Computed values

[optB88-vdW//r2SCAN+rVV10] amorphous SiO2 with 4.1 OH per 100 Å² of surface, reaction O-H* + Ru(tmm)(CO)3 → O-Ru(CO)3(tmm·H)* (Ru(tmm)(CO)3 = tricarbonyl(trimethylenemethane)ruthenium) at a full inhibitor layer of butyltrihydroxysilane (bound by Si(nBu)(OH)3 + H* → SiC4H11O2* + H2O; 2.8 per nm²), 1.45 nm² supercell (remark: not checked against measurements; from a constrained structure, not a true saddle; one patch of a glass that a learned potential made; the slab has a lower form; the true top may be higher): apparent activation energy relative to the separated reactants = -0.13 eV, activation barrier from the adsorbed state = 0.78 eV, TS energy on the inhibited surface relative to that on the uninhibited surface, each at its best site = -0.03 eV
[r²SCAN] a-InGaZnO4 (low density, 4.75 g/cc), O atom (bonded to 1 In, 1 Ga and 1 Zn at 1.81 to 2.13 Å), pristine structure from quench run 8 (remark: such values missed their lab check; a learned potential made the glass): ¹⁷O QCC (C_Q) = 5.70 MHz, asymmetry parameter of the nuclear quadrupole interaction = 0.15
[r2SCAN ΔSCF] baddeleyite-type HfO2, C interstitial, charge +4, atom: Hf with 7 O at 2.06 to 2.27 Å and 1 C at 2.66 Å, 2.7 Å from the defect (remark: such values missed their lab check, which had only other elements; the frozen core may make Hf's shifts 10 to 20% too large): Hf 4f BE shift vs. pristine crystal = 1.10 eV, initial-state contribution to the Hf 4f core-level shift relative to the perfect crystal = 1.09 eV, core-hole screening component of the hafnium 4f XPS chemical shift vs. the defect-free crystal = 0.01 eV
[PBEsol ΔSCF on r2SCAN+rVV10 geometries] hydroxylated α-Al2O3(0001), with 15.3 bridging OH per nm², C atom (in C8H8O2Ru; bonded to H, 2 C and Ru; C-C 1.43 to 1.52 Å, C-Ru 2.25 Å; one of 2 alike) of the adsorbed product of the step Ru(chd)(CO)3 → Ru(chd)(CO)2* + CO (chd = 1,3-cyclohexadiene), coverage 0.73 per nm² (remark: not checked against measurements; the product may have lower forms): core-level C 1s binding-energy shift (relative to C bonded to H, 2 C and Ru in gaseous Ru(chd)(CO)3, 1.43, 1.51 and 2.22 Å from its heavy neighbours) = -1.63 eV
[HSE06 ΔSCF on r2SCAN+rVV10 geometries] clean Si(100)-p(2×2) with buckled dimers, C atom (bonded to 3 H and Si; one of 3 alike) of intact adsorbed SiMe3(OMe), θ = 0.85 nm⁻² (remark: its lab check passed, but had no case like this; at best metastable, as a reacted form is lower): C 1s core-level binding energy (CLBE, from the surface's pre-adsorption vacuum level, aligned to one measured peak) = 289.65 eV
[RPBE//rev-vdW-DF2] surface reaction CCCCHO_ads → CCCCO_ads + H_ads on single-crystal Mo(110) (remark: not checked against measurements): reaction energy for separately adsorbed reactants and products = 0.28 eV
[r2SCAN+rVV10//rev-vdW-DF2] the reaction RuO(CH3)F3* → RuOF3* + CH3* on Ru(0001) (remark: the same calculation in rev-vdW-DF2 missed its lab check; further bonds break past the saddle): forward activation barrier from the adsorbed reactant = 0.60 eV
[r2SCAN+rVV10//rev-vdW-DF2] reaction Ti(CH3NCH2)(N(CH3)2)Cl2* → Ti(N(CH3)2)Cl2* + CH3NCH2* on Al-terminated Al3Ti(110) (remark: this method puts whole depositions too far uphill): reaction energy for separately adsorbed reactants and products = 0.28 eV